Task: estimate the r2SCAN result for AgCuHgS4Si (#82).
Answer: transverse sound velocity v_t of the polycrystalline aggregate 2.048 km/s and elastic Debye temperature θ_D 250.0 K

Q: What does PBEsol give for the (11-20) surface of RhAl3 (P63/mmc) (8.5 Å film)?
A: The electronic DOS in a window of about ±0.2 eV centered on the Fermi energy is 0.333 states/eV per atom.

Task: estimate the r2SCAN-L result for a neutral missing Hg atom (next to 3 Se and 1 Te) in HgSeTeZn (#160) (32-atom cell, from the pure elements) (remark: doubtful: it includes the strain energy of another functional's geometry).
Answer: energy of formation 1.58 eV

Task: estimate the r2SCAN+D3(BJ) result for Sc2TeSe (R-3m).
Answer: theoretical VBM–CBM gap 0.00 eV

Task: estimate the r2SCAN result for the (101) surface plane of Ca4PSn (#123) (8.2 Å film).
Answer: surface energy per unit area 0.52 J m⁻²

Q: What does TM give for Mn substituting for Sn in rutile SnO2 (P42/mnm) (1 in 8)?
A: The total magnetization of the cell is 3 μB and the largest on-site spin moment is 2.750 μB.

Q: What does r2SCAN+D3(BJ)-ATM give for the (101) surface of Sc2HfIn3 (P4/mmm) (6.1 Å film)?
A: The electronic DOS in a window of about ±0.2 eV centered on the Fermi energy is 0.846 states/eV per atom.

Task: estimate the HSE06 result for BaTiH4 (R-3m) (remark: doubtful: the cell's symmetry or starting geometry may have kept it from a lower structure).
Answer: electronic DOS in a window of about ±0.4 eV centered on the Fermi energy 0.304 states/eV per atom